r²SCAN predicts that a neutral strontium-site vacancy in Ba-Sr-Pd-Ag compound BaSrPdAg (F-43m, #216) (cell size N<sub>atoms</sub> = 32) has a DOS near E<sub>F</sub> (about ±0.4 eV) of 0.457 states/eV per atom.